Calculated properties

transition-state theory on HSE06-D3(BJ)//r2SCAN+rVV10 gives the etch step (*N)2(*NH)Si(NH2) + HF(g) + HF(g) → (*N)2(*NH)SiF + HF(g) + NH3(g) (HF replacing NH2, with a second HF as the proton's relay) on (0001) surface of β-Si3N4 with 6.0 NH2 nm⁻² and 6.0 NH nm⁻² (A = 1.50 nm² per surface cell) (remark: r2SCAN+rVV10 missed its lab check on barriers; a higher saddle may lie on the way; the saddle covers only a later part of the step) a log10 of the rate constant of crossing the barrier in s⁻¹ (from the adsorbed state, 25 °C) of -8.3, a log10 of the rate constant of crossing the barrier in s⁻¹ (from the adsorbed state, 250 °C) of 0.7 and a log10 of the rate constant of crossing the barrier in s⁻¹ (from the adsorbed state, 600 °C) of 5.6.
r2SCAN+rVV10//rev-vdW-DF2 predicts that Al(CH3)2Cl adsorbed on Al-terminated γ-TiAl(110) precovered with 3.7 CH3CH(CH3)O per nm² (lateral cell area: 1.37 nm²) (remark: the same calculation in rev-vdW-DF2 missed its lab check on clean surfaces; an adsorbed state may be short-lived; the search may have missed a lower arrangement of the layer; the slab's lower magnetic state isn't used; it binds differently on the clean surface) has a change in adsorption energy from the clean surface (positive if weaker) of 0.98 eV.